DFT results

La4CdNiO4 (Cmmm); r²SCAN; average distance between Ni and its 22 nearest neighbours 3.831 Å